Calculated properties

Formula & Symmetry & System & Method & Result \\
\hline
Sn3Pt2S10 & P-3m1 & - & HSE06+D3(BJ) & theoretical smallest direct gap 1.949 eV \\
monoclinic CsAgS$_{3}$ & #15 & under biaxial strain of +1% in the (001) plane & LAK & theoretical band gap 1.88 eV \\
Ta5Al & C2/m & at 9 GPa & HISS & theoretical band gap 0.00 eV \\
triclinic C$_{8}$H$_{6}$N$_{2}$O$_{2}$Te$_{4}$ & #2 & - & r²SCAN+D3(BJ) & volume 14.6 Å³ per atom \\